Crystal, Space group, Case, Method, Result, experiment
Pd2Sn4Sb, R-3m, -, PBEsol+DMFT, maximum dynamically screened moment of a d shell in the paramagnetic state 0.010 μ_B; largest equal-time local magnetic moment of any d shell 0.701 μ_B; quasiparticle mass renormalization 1.006, -
Pd4CuSn, C2/m, "(010) surface, 4.3 Å film", DFT-PBEsol, work function Φ 4.76 eV, -
full-Heusler MnCo2Sn, -, -, DFT (LDA), density of states within about 0.4 eV of the Fermi energy 0.544 states/eV per atom; spin polarization near EF 31.47 %; max. atomic spin moment ms 3.199 μ_B, "ordered moment 3.6 μB (L2_1, for Mn)"
Sr3CaAu2O4Cl2, Pm, -, DFT-r2SCAN, ΔHf -2.33 eV/atom, -